Calculated properties

TaNb3AsP3 (No. 25) was studied in DFT-PBEsol, where its lowest zone-center optical phonon frequency (negative if imaginary) equals 85.08 cm^-1.

BaAgI2Br (No. 5) was studied in DFT-PBEsol, where its calculated energy gap equals 2.6 eV.